Simulation summary

According to r²SCAN, the lithium praseodymium oxide LiPrO<sub>2</sub> (space group P2<sub>1</sub>/c) has a specific heat capacity at constant volume c<sub>V</sub> (T = 298 K) of 0.446 J g⁻¹ K⁻¹.

At the r²SCAN level, Ba<sub>3</sub>La<sub>2</sub>C<sub>5</sub>O<sub>15</sub>F<sub>2</sub> (space group C2/m) shows a specific heat capacity at constant volume c<sub>V</sub> (T = 298 K) of 0.441 J g⁻¹ K⁻¹.

At the r2SCAN+rVV10 level, ordered Ba<sub>0.2</sub>Ca<sub>0.8</sub>Te (space group C2/m) shows a specific heat capacity at constant volume c<sub>V</sub> (T = 298 K) of 0.259 J g⁻¹ K⁻¹.

At the r²SCAN level, CuAuGa2O4 (space group P-6m2) shows a specific heat capacity at constant volume c<sub>V</sub> (T = 298 K) of 0.336 J g⁻¹ K⁻¹.